Computed values

r²SCAN ΔSCF on r²SCAN+rVV10 geometries gives a C atom (bonded to 3 H and O; one of 3 alike) of intact adsorbed SiPh(OMe)3 on hydroxylated monoclinic HfO2(-111) surface (2.3 terminal OH/nm², 2.3 bridging OH/nm²) (coverage 0.76 per nm²) (remark: not checked against measurements) a core-level C 1s binding-energy shift (relative to C bonded to 3 H and O in gaseous SiPh(OMe)3) of -0.93 eV, an initial-state part of the C 1s shift (relative to C bonded to 3 H and O in gaseous SiPh(OMe)3) of 0.33 eV and a final-state (screening) part of the C 1s shift (relative to C bonded to 3 H and O in gaseous SiPh(OMe)3) of -1.26 eV. PBEsol ΔSCF on r²SCAN+rVV10 geometries predicts that a C atom (in C2H4; bonded to 2 H and C, and to N of the surface) of reacted C2H4 (inserted into a surface Si-N bond) on amorphous Si3N4 bearing 4.3 NH2 groups and 4.3 NH groups per square nanometer (coverage 0.86 per nm²) (remark: not checked against measurements; one small patch, and a learned potential made the glass; the surface is metastable, as it has a lower form; other products may be lower) has a C 1s binding energy shift relative to C bonded to 2 H and C in gas-phase C2H4 of -1.89 eV. PBEsol ΔSCF on r²SCAN+rVV10 geometries predicts that a C atom (in a molecule with no bond to the surface; bonded to H and 2 C; one of 4 alike) of intact adsorbed benzotriazole on CH3-terminated amorphous SiO2 (4.1 Si-CH3 nm⁻²) (coverage 0.69 per nm²) (remark: not checked against measurements; one small patch, and a learned potential made the glass) has a core-level C 1s binding-energy shift (relative to C bonded to H and 2 C in gaseous benzotriazole, 1.38 and 1.41 Å from its heavy neighbours) of -1.37 eV. RPBE ΔSCF on r²SCAN+rVV10 geometries predicts that a C atom (bonded to 3 H and N; C-N 1.40 Å; one of 3 alike) of intact adsorbed Al(NMe2)3 on Ru(0001)-p(2×2)-O (θ = 1/4, hcp sites) (coverage 0.99 per nm²) (remark: not checked against measurements) has a core-level C 1s binding-energy shift (relative to C bonded to 3 H and N in gaseous Al(NMe2)3, after adding the adsorbate-free surface's work function) of -0.96 eV. PBEsol ΔSCF on r²SCAN+rVV10 geometries predicts that a C atom (in C6H5CoO; bonded to H, 2 C and Co; one of 5 alike) of reacted CoCp(CO)2 (split into C6H5CoO (on W) and CO (on W)) on clean W(110) surface (coverage 0.88 per nm²) (remark: not checked against measurements; other products may be lower) has a core-level C 1s binding-energy shift (relative to C bonded to H, 2 C and Co in gaseous CoCp(CO)2, after adding the adsorbate-free surface's work function) of -1.46 eV. r²SCAN ΔSCF on r²SCAN+rVV10 geometries gives a C atom (in C2H6Al; bonded to 3 H and Al; one of 2 alike) of reacted AlHMe2 (inserted into a surface Si-Si bond) on H-covered Si(100)-p(2×1) with all dimers doubly occupied (one H per dimer Si) (coverage 0.85 per nm²) (remark: not checked against measurements; other products may be lower) a core-level C 1s binding-energy shift (relative to C bonded to 3 H and Al in gaseous AlHMe2) of -1.65 eV, an initial-state part of the C 1s shift (relative to C bonded to 3 H and Al in gaseous AlHMe2) of 0.02 eV and a final-state (screening) part of the C 1s shift (relative to C bonded to 3 H and Al in gaseous AlHMe2) of -1.67 eV. PBEsol ΔSCF on r²SCAN+rVV10 geometries gives a C atom (bonded to 2 O and C) of intact adsorbed CF3COOH on hydroxylated α-Al2O3(0001) surface with 15.3 bridging OH groups per nm² (coverage 0.73 per nm²) (remark: not checked against measurements; partly dissociated, with a bond stretched by over 18%; less sure, as electrons probably drifted into a level that the hole pulls down) a C 1s binding energy shift relative to C bonded to 2 O and C in gas-phase CF3COOH of -2.84 eV. PBEsol ΔSCF on r²SCAN+rVV10 geometries predicts that a C atom (bonded to 2 C and F) of intact adsorbed hexafluorobutadiene on pristine (001) facet of C54-type TiSi2 (coverage 0.64 per nm²) (remark: not checked against measurements; the thin slab distorts; the surface is metastable, as it has a lower form; at best metastable, as a reacted form is lower) has a core-level C 1s binding-energy shift (relative to C bonded to 2 C and F in gaseous C4F6, after adding the adsorbate-free surface's work function) of -2.87 eV. RPBE ΔSCF on r²SCAN+rVV10 geometries gives a C atom (in C4H10AlO; bonded to 3 H and Al) of reacted AlMe2(OiPr) (split into C4H10AlO (on Co and Si) and CH3 (on Si)) on clean CoSi2(111) surface with Si–Co–Si trilayer termination (coverage 0.91 per nm²) (remark: not checked against measurements; other products may be lower) a C 1s core-level shift vs. C bonded to 3 H and Al in gaseous AlMe2(OiPr) (adsorbate-free surface work function added) of -0.70 eV. r²SCAN ΔSCF on r²SCAN+rVV10 geometries gives a C atom (bonded to H and 2 C, and to Ir of the surface; C-C 1.42 to 1.49 Å, C-surface Ir 2.23 Å) of intact adsorbed pyrrole on Ir(111), with a quarter layer of O in fcc hollows (2×2) (coverage 0.98 per nm²) (remark: not checked against measurements; a bond of the surface opens) a core-level C 1s binding-energy shift (relative to C bonded to H and 2 C in gaseous pyrrole, after adding the adsorbate-free surface's work function) of 0.04 eV, an initial-state part of the C 1s shift (relative to C bonded to H and 2 C in gaseous pyrrole, after adding the adsorbate-free surface's work function) of 3.14 eV and a final-state (screening) part of the C 1s shift (relative to C bonded to H and 2 C in gaseous pyrrole, after adding the adsorbate-free surface's work function) of -3.10 eV. PBEsol ΔSCF on r²SCAN+rVV10 geometries gives a C atom (bonded to 3 H and N; one of 2 alike) of intact adsorbed SiMe3(NMe2) on bare, unpassivated NiSi(010) (space group No. 62, Pnma setting, b shortest) (coverage 0.89 per nm²) (remark: not checked against measurements; the thin slab distorts; the surface is metastable, as it has a lower form) a C 1s core-level shift vs. C bound to 3 H and N in gas-phase DMATMS after adding the work function of the adsorbate-free surface of -0.56 eV. r²SCAN ΔSCF on r²SCAN+rVV10 geometries predicts that a C atom (in C5HF6O2; bonded to H and 2 C) of reacted hexafluoroacetylacetone (enol) (split into C5HF6O2 (on Mo) and H (on O)) on Mo(110), with half a layer of O in threefold hollows (2×1) (coverage 0.89 per nm²) (remark: not checked against measurements; other products may be lower) has a core-level C 1s binding-energy shift (relative to C bonded to H and 2 C in gaseous Hhfac, after adding the adsorbate-free surface's work function) of -2.52 eV, an initial-state part of the C 1s shift (relative to C bonded to H and 2 C in gaseous Hhfac, after adding the adsorbate-free surface's work function) of 0.23 eV and a final-state (screening) part of the C 1s shift (relative to C bonded to H and 2 C in gaseous Hhfac, after adding the adsorbate-free surface's work function) of -2.75 eV.